Simulation summary

Compound & Symmetry & Functional & Remark & Result \\
\hline
CoNi3Al4 & P4/mmm & r2SCAN & without LO-TO splitting & highest-frequency Γ mode without LO–TO splitting 397 cm^-1 \\
InGa4AlN6 & P3 & r2SCAN & - & m_e* 0.19 m_0 \\
Nb6MnTl & Pm-3 & r2SCAN & - & atomic volume 17.5 Å^3/atom \\
C10H18Br2N4S2Sn & P-1 & r2SCAN & - & calculated lowest direct bandgap 3.836 eV \\